Calculated properties

With r²SCAN, we obtain for Nb<sub>2</sub>Ru<sub>3</sub>Ga (P4/mmm) a mean interband ε2 from 800 to 2500 nm of 29.
With r²SCAN, we obtain for YScZn<sub>17</sub> (R3m) a mean interband ε2 from 800 to 2500 nm of 49.
With r2SCAN+rVV10, we obtain for Ca<sub>2</sub>NiRh (R3m) a mean interband ε2 from 800 to 2500 nm of 22.
Calculations on Lu3TlN (Pm-3m) with r²SCAN yield a mean interband ε2 from 800 to 2500 nm of 3.7.
Calculations on Zr<sub>3</sub>Ir<sub>2</sub>PdZn<sub>2</sub>Al (Amm2) with r²SCAN yield a mean interband ε2 from 800 to 2500 nm of 40.
With r²SCAN, we obtain for Mg<sub>2</sub>ZrIn<sub>3</sub> (Cmmm) a mean interband ε2 from 800 to 2500 nm of 31.
Calculations on CoRhIr (Imm2) with r²SCAN yield a mean interband ε2 from 800 to 2500 nm of 82.
Calculations on ThZnGe<sub>2</sub> (I4/mmm) with r²SCAN yield a mean interband ε2 from 800 to 2500 nm of 29.
Calculations on TiPt (Cmcm) with r²SCAN yield a mean interband ε2 from 800 to 2500 nm of 42.
Calculations on Cu<sub>2</sub>SnGeAs<sub>4</sub> (I-4) with r²SCAN yield a mean interband ε2 from 800 to 2500 nm of 16.
With r²SCAN, we obtain for MoCo<sub>2</sub>Zn (P4/mmm) a mean interband ε2 from 800 to 2500 nm of 33.
Calculations on Sc<sub>8</sub>As<sub>3</sub>PTe<sub>4</sub> (R-3m) with r²SCAN yield a mean interband ε2 from 800 to 2500 nm of 4.7.
With r²SCAN, we obtain for Zr<sub>3</sub>NiRhAuAl<sub>3</sub> (P-6) a mean interband ε2 from 800 to 2500 nm of 34.
Calculations on ScB<sub>2</sub>C<sub>2</sub> (Pbam) with r²SCAN yield a mean interband ε2 from 800 to 2500 nm of 5.9.
With r²SCAN, we obtain for Mg2Pd3Pt (Cmmm) a mean interband ε2 from 800 to 2500 nm of 34.
With r²SCAN, we obtain for Y<sub>3</sub>Ir<sub>2</sub>PtIn<sub>2</sub>Sn (Amm2) a mean interband ε2 from 800 to 2500 nm of 28.
With r²SCAN, we obtain for Zr<sub>5</sub>AuZn<sub>4</sub> (P4/mmm) a mean interband ε2 from 800 to 2500 nm of 38.
With r²SCAN, we obtain for Zr<sub>6</sub>PdN (P-1) a mean interband ε2 from 800 to 2500 nm of 41.
Calculations on Pd<sub>4</sub>Ag<sub>3</sub>Sn (I4/mmm) with r²SCAN yield a mean interband ε2 from 800 to 2500 nm of 28.
Calculations on LaPt<sub>5</sub>Si<sub>2</sub> (Immm) with r²SCAN yield a mean interband ε2 from 800 to 2500 nm of 36.
With r²SCAN, we obtain for LaAu4Al8Ge (I4/mmm) a mean interband ε2 from 800 to 2500 nm of 29.
Calculations on InNb<sub>2</sub>S<sub>4</sub> (Imm2) with r²SCAN yield a mean interband ε2 from 800 to 2500 nm of 4.7.
With r²SCAN, we obtain for TbH2 (Fm-3m) a mean interband ε2 from 800 to 2500 nm of 0.00.
With r²SCAN, we obtain for ScHf2Ti3 (P-62m) a mean interband ε2 from 800 to 2500 nm of 38.
With r²SCAN, we obtain for CaCoRhSi2 (I-4m2) a mean interband ε2 from 800 to 2500 nm of 26.
With r²SCAN, we obtain for Ta7Fe3B8 (P6/mmm) a mean interband ε2 from 800 to 2500 nm of 41.
Calculations on V4MnRu (P4/mmm) with r²SCAN yield a mean interband ε2 from 800 to 2500 nm of 54.
With r²SCAN, we obtain for NdNi2P2 (I4/mmm, No. 139) a mean interband ε2 from 800 to 2500 nm of 27.
Calculations on ScZr2AuN (P4/mmm, No. 123) with r²SCAN yield a mean interband ε2 from 800 to 2500 nm of 19.
Calculations on Nb<sub>2</sub>V<sub>2</sub>C<sub>3</sub> (C2/m) with r²SCAN yield a mean interband ε2 from 800 to 2500 nm of 32.
Calculations on Rh6IrGa (P4/mmm) with r²SCAN yield a mean interband ε2 from 800 to 2500 nm of 95.
With r²SCAN, we obtain for TiNb<sub>5</sub>Ru<sub>10</sub>B<sub>4</sub> (P4/m) a mean interband ε2 from 800 to 2500 nm of 16.